Calculated properties

Compound	Space group	System	Functional	p-orbital spin population in the atom's PAW sphere [electrons]
monoclinic HfO2	P21/c	Mn on Hf's site, charge -2, spin 5/2, about C1 symmetry, nucleus: O with 3 Hf at 2.09 to 2.15 Å and 1 Mn at 2.44 Å, 2.44 Å from the atom with the most spin	HSE	0.016
alpha-quartz SiO2	#154	carbon-carbon pair (C_{O}–C_{O}), charge -1, spin 1/2, about C1 symmetry, nucleus: O with 2 Si at 1.60 to 1.65 Å, 2.86 Å from the atom with the most spin	HSE	0.015